Calculated properties

Compound  Symmetry  Functional  Lowest optical vibration at Γ [cm⁻¹]  Highest vibration at Γ, with the longitudinal shift [cm⁻¹]  Static permittivity across the layers
monoclinic V$_{3}$O$_{8}$H  P2$_{1}$/m  r2SCAN+rVV10  63  3688  4.98